{"compound": "HfO2", "space_group": "Pca21", "system": "vanadium (V, which isn't a vacancy) on Hf's site", "method": "DFT-HSE06", "remark": "this method missed its lab check on levels", "emission linewidth at 300 K for electron capture by the 0 charge state [eV]": 0.84}